DFT results

Sr2PbTiO6 [P4mm]; GGA-PBEsol; ΔEf -2.4 eV per atom
Ge2Sb2Se5 [Cm]; GGA-PBE; ΔEf -0.2 eV per atom